Se2I2BrCl [P1, triclinic]
functional: LAK
remark: doubtful: it includes the strain energy of another functional's geometry
energy of mixing from SeICl and SeIBr in the P1 structure: 4.75 meV/atom